Calculated properties

r2SCAN run on La2 Nb1 O8 Ta1 (C2, No. 5), biaxial ε_∥ = -1.6%, (100) plane (remark: doubtful) finished: hole eff. mass (directional harmonic avg.) = 2.224 m_e
PBEsol run on Ag4AlGaB2S8 (C2) finished: hole eff. mass (directional harmonic avg.) = 0.817 m_e
HLE17 run on Al1 Hg1 Sb1 Se1 (R3m, No. 160) finished: hole eff. mass (directional harmonic avg.) = 0.176 m_e
r2SCAN+rVV10 run on C2 N4 O4 S3 (C2/c, No. 15) finished: hole eff. mass (directional harmonic avg.) = 3.437 m_e
r2SCAN+rVV10 run on Ge2N2O (Imm2), +2% biaxial strain in the (100) plane, other dimensions held finished: hole eff. mass (directional harmonic avg.) = 1.312 m_e, strain energy = 5.216 meV per atom, direction-averaged in-plane stress σ_ip (positive for tension) = 3.499 GPa
mBJ run on Na2 Nb1 O4 Tl1 (I-42m, No. 121), biaxial ε_∥ = -1%, (110) plane finished: hole eff. mass (directional harmonic avg.) = 2.161 m_e
PBEsol run on ordered MgSe0.125Te0.875 (Pmm2, No. 25), uniaxially strained by +4.5% along [010], zero transverse strain finished: hole eff. mass (directional harmonic avg.) = 0.425 m_e, strain energy = 11.15 meV per atom, uniaxial stress (tension positive) = 2.391 GPa
MS1 run on C2H7N3O2 (P-1, No. 2), at 1 GPa (remark: doubtful) finished: hole eff. mass (directional harmonic avg.) = 3.346 m_e